DFT results

With r2SCAN meta-GGA, we obtain for Mg2Cu (No. 70) (-2% uniaxial deformation along [010]) a lattice constant a of 5.255 Å, a lattice constant b of 8.770 Å, a lattice constant c of 18.23 Å, a density of 3.547 g/cm³, a mean distance to the nearest neighbour of 2.640 Å and a shortest distance from Mg to its first shell of neighbours of 2.660 Å. In experiments on Mg2Cu (oF48, Fddd), a = 9.07 Å (on the paper's own axes).
Calculations on W3MoO12 (P4mm) with DFT (PBEsol) yield a lattice constant a of 5.320 Å, a lattice constant c of 7.877 Å, a density of 6.251 g/cm³, a mean distance to the nearest neighbour of 1.826 Å, a shortest distance from W to its first shell of neighbours of 1.753 Å and a longest distance from W to its first shell of neighbours of 1.904 Å.
With PBE+U, we obtain for GdRuC4 (No. 55) a lattice constant a of 8.376 Å, a lattice constant b of 9.349 Å and a lattice constant c of 3.345 Å.
With DFT (PBEsol), we obtain for InGaMgO4 (No. 160) (-1.5% (0001) biaxial strain) a lattice constant a of 3.295 Å, a lattice constant c of 25.67 Å, a density of 5.631 g/cm³, a mean distance to the nearest neighbour of 1.978 Å, a shortest distance from In to its first shell of neighbours of 2.181 Å and a longest distance from In to its first shell of neighbours of 2.200 Å.